At the r2SCAN level, Sb on Zn's site in Zn4SeS3 (P-43m) (an ordered alloy) shows a Bader charge of the Sb atom in charge state +2 of 1.33 e, a Bader charge of the Sb atom in charge state +1 of 1.19 e, a Bader charge of the Sb atom in charge state 0 of 0.85 e and a Bader charge of the Sb atom in charge state -1 of 0.57 e.